{"formula": "monoclinic Cu2MgSiO4", "sg": "C2/m", "xc": "HSE06 hybrid DFT", "theoretical Eg (direct) [eV]": 3.116, "Hill-averaged shear modulus GH [GPa]": 73.65, "Young's modulus (Voigt–Reuss–Hill average) [GPa]": 191.4, "ν_VRH": 0.299, "longitudinal wave speed cL in a polycrystal [km s⁻¹]": 7.199, "speed of sound (shear waves, polycrystal) [km s⁻¹]": 3.853}
{"formula": "NaAg2InCl6", "sg": "R3", "case": "-4.5% biaxial strain in the (0001) plane", "xc": "optB88-vdW", "theoretical Eg (direct) [eV]": 1.648}